At the r2SCAN level, Ge and Mn on each other's sites in YMn6Ge6 (P6/mmm) (charge: 0) shows an energy to exchange two nearby atoms of 2.24 eV.